Simulation summary

* α-cristobalite SiO$_2$(101) slab bearing 4.9 single silanols (≡Si-OH) per square nanometer of surface, band of the bend of OH bonded to Al and Si (the higher in wavenumber of 2 such; one mode per cell) at the reacting site after the step O-SiMe3* + AlMe3 → O-AlMe2* + SiMe4 (earlier: SiMe3(NMe2) binds at O-H and loses NMe2 as HNMe2), 1.6 nm² supercell: DFT (PBEsol) (remark: not checked against measurements; the product may have lower forms) absolute IR intensity A per cell (E-field perpendicular to the surface) 76 km/mol